yttrium scandium aluminum nitride (Y3Sc2AlN6) [Cm] / PBEsol / formation energy -1.7 eV atom⁻¹
ordered AlP0.5As0.5 [R3m] / PBEsol / lowest optical phonon frequency at Γ (imaginary shown as negative) 85.22 cm⁻¹
BaTeSe [Fmmm] / PBEsol / V/N 34 Å3/atom
Co2Ge [Pnma], +2% biaxial strain in the (010) plane / PBE / electronic DOS in a window of about ±0.4 eV centered on the Fermi energy 1.054 states/eV per atom / degree of spin polarisation around E_F -23.31 % / largest local spin magnetic moment μ_spin 0.624 μ_B
indium gallium aluminum phosphide (InGa4AlP6) [R3], +2% biaxial strain in the (0001) plane, other dimensions held / PBEsol (remark: doubtful) / mean high-frequency relative permittivity 10.47 / long-wavelength refractive index n_∞ averaged over polarisation directions 3.236
Fe3NiB2 [Fmm2], -1% uniaxial strain along [001] / LDA / electronic DOS in a window of about ±0.2 eV centered on the Fermi energy 0.835 states/eV per atom / degree of spin polarisation around E_F -21.19 % / largest local spin magnetic moment μ_spin 1.935 μ_B
MnPbO3 [R3c] / r²SCAN (remark: not the ground state) / electronic DOS in a window of about ±0.4 eV centered on the Fermi energy 0.247 states/eV per atom / degree of spin polarisation around E_F 80.32 % / largest local spin magnetic moment μ_spin 3.021 μ_B
SnGe5Si10 [P1], -3.6% uniaxial strain along [010] / LDA (remark: doubtful: the gap is so narrow that the bands may be crossed or inverted) / calculated direct band gap 0.095 eV
Li-Au-Cu-Cd compound Li2AuCuCd4 [R3m] / PBE / V/N 18 Å3/atom
ordered ZrSe1.5S0.5, 2D slab, +3% biaxial strain in its plane / PBEsol / directional harmonic mean hole mass ⟨1/m_h*⟩⁻¹ 0.190 m_0 / energy relative to the unstrained structure 17.40 meV atom⁻¹ / mean in-plane 2D stress (positive = tensile) 2.224 N/m
ordered Ge0.1Si0.9 [Cm], at 1.5 GPa / HSE06@PBE / calculated band gap 1.1 eV
Zn3PBi [Pmm2] / PBEsol / longest P bond length in the first coordination shell 2.493 Å